Calculated properties

Q: What does RPBE on r2SCAN geometries give for substitutional rhodium on an tantalum site in a-Ta₅₀Si₂₀N₃₀ (mean over sites) (remark: not checked against measurements; a learned potential made the glass)?
A: The ΔE_sub, reference: bulk Rh, bulk Ta is 0.52 eV.

Task: estimate the transition-state theory on HSE06-D3(BJ)//r2SCAN+rVV10 result for the reaction PhSH → SPh* + H* (by S-H scission, opening one of the surface's Si-N bonds; PhSH = benzenethiol) on a-Si₃N₄ surface bearing 4.3 NH₂ groups and 4.3 NH groups per nm² (1.16 nm² cell, gas at 10 Pa) (remark: r2SCAN+rVV10 missed its lab check on sticking probabilities; a lower path may exist; its edge-sharing tetrahedra may be unusually reactive; one patch of a glass that a learned potential made; the slab has a lower form; with estimated vibrations).
Answer: log10(k/s⁻¹) from the adsorbed state at 250 °C 4.5

Task: estimate the r2SCAN-D4//ωB97X-D3(BJ) result for the gas-phase dissociation InMe(NMe3) → In(NMe3) + CH3 (remark: not checked against measurements).
Answer: D_0 2.09 eV

Task: estimate the transition-state theory on optB88-vdW//r2SCAN+rVV10 result for the reaction [C4H9S]* + AlEt3 → Et* + [C4H9S]AlEt2 (AlEt3 = triethylaluminium) at a full inhibitor layer of butanethiol (bound by BuSH → C4H9S* + ½ H2; 5.9 per nm²), less one molecule per cell, on bare (110) face of molybdenum (1.54 nm² cell, gas at 10 Pa) (remark: not checked against measurements; a higher saddle may lie on the way; from a constrained structure, not a true saddle; the top may be a constrained point on the way into the layer; with estimated vibrations).
Answer: log10(k/s⁻¹) from the adsorbed state at 250 °C -11.3

Q: What does r2SCAN give for an O atom (bonded to 1 In, 1 Ga and 1 Zn; 3.04 Å from the defect) at an O vacancy (charge 0; the missing O was bonded to 1 In, 1 Ga and 1 Zn; nearest metals Ga at 1.7 Å, Zn at 1.8 Å, In at 2.4 Å, Zn at 3.2 Å and In at 3.4 Å) in amorphous InGaZnO₄ (remark: not checked against measurements; a learned potential made the glass; with the core hole its sign may differ)?
A: The initial-state O 1s core-level binding energy shift relative to the O average in the defect-free film is -0.23 eV and the O 1s binding energy shift in the initial-state approximation, relative to the same atom without the defect is -0.12 eV.

Q: What does scalar-relativistic r2SCAN give for a free pair of neutral neon and thallium atoms (lowest electronic state found, spin-unrestricted)?
A: The expectation value of the S² operator with the atoms 0.25 Å apart is 3.76, the expectation value of the S² operator with the atoms 0.3 Å apart is 3.76, the expectation value of the S² operator with the atoms 0.35 Å apart is 3.76, the expectation value of the S² operator with the atoms 0.4 Å apart is 3.76, the expectation value of the S² operator with the atoms 0.45 Å apart is 3.76 and the expectation value of the S² operator with the atoms 0.5 Å apart is 3.76.

Q: What does r2SCAN give for a Zn atom (neighbours O at 1.94, 1.94, 2.02 and 2.27 Å; nearest metal Ga at 3.01 Å; 4.87 Å from the defect) at an O vacancy (charge +1; the missing O was bonded to 1 Ga and 2 Zn; nearest metals Zn at 1.6 Å, Ga at 1.8 Å, Zn at 2.4 Å, Zn at 2.6 Å and Ga at 2.8 Å) in amorphous indium gallium zinc oxide with an atomic ratio of In:Ga:Zn = 1:3:6 (remark: a learned potential made the glass; this form is never the stable one in HSE06)?
A: The spin-up minus spin-down s-electron count in the atomic PAW sphere is 0.002 electrons, the p-orbital spin population in the atom's PAW sphere is 0.002 electrons and the spin-up minus spin-down d occupation in the atom's PAW sphere is 0.004 electrons.

Task: estimate the LAK on r2SCAN geometries result for SiGe (F-43m) with Sb replacing 1.56% of the Si atoms (3.7×10²⁰ cm⁻³) (ordered alloy, periodic array of neutral dopants, at the undoped r2SCAN lattice, no spin-orbit coupling) (remark: the same calculation in HSE06 missed its lab check).
Answer: calculated doping-induced band gap change between the host-like band edges -0.013 eV

Q: What does DD-PBE0 give for the F_O defect in a-In-Ga-Zn-O with a cation ratio of In:Ga:Zn = 1:1:2 (at an O site originally bonded to Zn at 1.93 Å, Zn at 2.01 Å, In at 2.08 Å, Zn at 2.11 Å) (remark: a learned potential made the glass; not checked against measurements; one site in one model)?
A: The (+1/−1) CTL below the CBM is 0.10 eV.

Q: What does PBE0-D3(BJ) give for gaseous SiMe3(OSiH3)?
A: The Si-L bond length (L bound through C) is 1.861 Å, the Si-L bond length (L bound through O) is 1.653 Å, the q(Si) of the central atom, IAO is 1.40 e and the Bader charge of the central Si atom is 2.97 e.

Task: estimate the LAK on r2SCAN geometries result for an O atom (bonded to 1 In and 3 Zn; 3.80 Å from the defect) at an O vacancy (charge +2; the missing O was bonded to 3 In and 1 Zn; nearest metals In at 2.0 Å, In at 2.2 Å, In at 2.6 Å, Zn at 2.8 Å and Zn at 2.9 Å) in amorphous In-Zn oxide (In:Zn = 1:3) (remark: such values missed their lab check; a learned potential made the glass; includes a lasting rearrangement of the glass).
Answer: ¹⁷O C_Q 2.23 MHz

Q: What does DD-r2SCAN + one-dimensional multiphonon theory with HSE06 coupling give for a Hf vacancy (VHf) in polar orthorhombic HfO₂ (space group #29) (net spin 1 μB at charge -1 and 0 μB at charge -2) (remark: from an extrapolated curve; near or past the s-wave limit, so it only shows fast capture; such values missed their lab check badly, and real capture can be far faster)?
A: The direct multiphonon hole capture cross-section at 300 K, charge state -2 is 2.4e-14 cm².

Q: What does r2SCAN with HSE06 band edges give for Ge incorporated on the P sublattice (GeP) in cubic AlP (remark: this method missed its lab check)?
A: The highest stable defect charge state is 1 e and the lowest stable charge state q is -1 e.

Task: estimate the LAK on r2SCAN geometries result for Ge (Fd-3m) with Al on 1.56% of the Ge sites (6.8×10²⁰ cm⁻³) (periodic array of neutral dopants, at the undoped r2SCAN lattice, no spin-orbit coupling, conduction band edge taken at L) (remark: not checked against measurements).
Answer: free-hole density normalized to the dopant density (p/N_dop) 1

Task: estimate the r2SCAN with HSE06 band edges result for Ag on Ge's site in zinc-blende GeSi (space group F-43m).
Answer: zero-phonon line energy E_ZPL for capture of a hole by the defect with charge -1 0.59 eV

Task: estimate the rev-vdW-DF2//r2SCAN+rVV10 result for the reaction C5H4N* + H2O → pyridine + OH* at a full inhibitor layer of pyridine (bound by pyridine → C5H4N* + ½ H2; 4.7 per nm²) on bare (111) face of copper (1.48 nm² cell) (remark: r2SCAN+rVV10 missed its lab check on layers' densities and losses).
Answer: reaction energy before product desorption, relative to the separated reactants -0.39 eV, reaction energy between isolated reactants and isolated products 0.15 eV and energy of desorption of the volatile product 0.54 eV

Q: What does r2SCAN+rVV10 give for a freestanding (112̄0)-oriented α-Al₂O₃ (corundum structure, R3̄c) film 6 cation layers thick (indexed on a 4.8 × 4.8 × 13.0 Å cell, with 5 H2O taken up on each face per 36 Å² cell) (remark: not checked against measurements)?
A: The cation interlayer relaxation Δd_1,2 vs. bulk (counted from the surface inward, top and bottom averaged) is 0.4 %, the cation interlayer relaxation Δd_2,3 vs. bulk (counted from the surface inward, top and bottom averaged) is -0.2 % and the cation interlayer relaxation Δd_3,4 vs. bulk (counted from the surface inward, top and bottom averaged) is -0.1 %.

Q: What does LAK give for Al₄Zr₅ (space group #193) (r2SCAN structure)?
A: The product of bulk resistivity and electron mean free path for current along a, with constant mean free path is 30.3 ×10⁻¹⁶ Ω m², the product of bulk resistivity and electron mean free path for current along c, with constant mean free path is 11.6 ×10⁻¹⁶ Ω m² and the ρ0λ from the directionally averaged conductivity in the constant-mean-free-path approximation is 19.7 ×10⁻¹⁶ Ω m².

Q: What does PBEsol ΔSCF on r2SCAN+rVV10 geometries give for an O atom (in O2S; bonded to S) of reacted SO2 (inserted into a surface Si-O bond) on am-SiO₂ with a surface OH concentration of 4.1 per nm² (coverage 0.69 per nm²) (remark: not checked against measurements; one small patch, and a learned potential made the glass; the surface is metastable, as it has a lower form; other products may be lower)?
A: The EB(O 1s) − EB(O 1s, O bonded to S in SO₂ gas) is -1.72 eV.

Task: estimate the r2SCAN + T-matrix and Boltzmann transport result for B incorporated on the C sublattice (BC) in 3C-CSi (charge -1, no free-carrier scattering, 1e20 defects/cm³) (remark: this method missed its lab check on dopants that give free carriers; the defect's scattering is probably a little low; the change in the bonds probably reaches beyond the atoms calculated).
Answer: average phonon-defect relaxation rate 1/τ at 2 THz, force-constant change only 0.012 ns⁻¹, average phonon-defect relaxation rate 1/τ at 3 THz, force-constant change only 0.061 ns⁻¹, average phonon-defect relaxation rate 1/τ at 4 THz, force-constant change only 0.21 ns⁻¹, average phonon-defect relaxation rate 1/τ at 6 THz, force-constant change only 1.4 ns⁻¹, average phonon-defect relaxation rate 1/τ at 8 THz, force-constant change only 8.7 ns⁻¹ and average phonon-defect relaxation rate 1/τ at 12 THz, force-constant change only 20 ns⁻¹

Task: estimate the r2SCAN-D4//ωB97X-D3(BJ) result for the gas-phase reaction Hf(CH3O)3Cp + Si(OH)(NH2)3 → Hf(OSi(NH2)3)(CH3O)3 + CpH (second reactant: a molecular model of a silanol on nitride; surface modeled: silicon nitride) (remark: not checked against measurements; the new group bends back onto the metal, which a surface may not allow).
Answer: enthalpy change from reactants to products at 298 K -23.2 kJ/mol

Task: estimate the DD-RSH-CAM + a hydrogenic model with r2SCAN's band mass result for H on O's site in anatase TiO2 (space group I41/amd) (remark: this method missed its lab check).
Answer: (+1/0) CTL above the VBM 4.66 eV and (+1/0) CTL below the CBM 0.00 eV
When TiO2 (phase not stated) is measured, the defect level below the conduction band is 20 meV (for H, shallow donor).

Task: estimate the HSE06 on r2SCAN geometries result for Si₃Ge (space group P-4m2) in which Bi replaces 2.08% of the Si atoms (7.5×10²⁰ cm⁻³) (ordered alloy, periodic array of neutral dopants, site beside 2 Si and 2 Ge, at the undoped r2SCAN lattice, site symmetry mm2, no spin-orbit coupling) (remark: not checked against measurements; another form is close in energy, and other methods may prefer it).
Answer: impurity potential seen by electrons 0.21 eV from EC at a crystal momentum transfer of 0.57 Å⁻¹ (rms matrix element × V_cell) 49 eV Å³

Q: What does harmonic transition-state theory on r2SCAN+rVV10//rev-vdW-DF2 give for the reaction CCHCH(C)O* → CCHO* + CHC* on Ir(211) (remark: the same calculation in rev-vdW-DF2 missed its lab check on barriers)?
A: The log10 k_fwd (s⁻¹) at 200 °C is 6.6, the log10 k_fwd (s⁻¹) at 300 °C is 7.9, the log10 k_fwd (s⁻¹) at 400 °C is 8.8 and the log10(k_rev/s⁻¹) at 300 °C, per site at unit coverages is -2.9.